DFT results

Crystal; Symmetry; Theory; G [GPa]; Young's modulus E [GPa]; experiment
marcasite FeS₂; -; DFT (r2SCAN); 136; 316; FeS2 (pyrite, Pa-3): shear modulus = 125.8 GPa, Young's modulus = 299.9 GPa
Mg₂Na₂N; R3̄m, no. 166; DFT (r2SCAN); 14; 37; -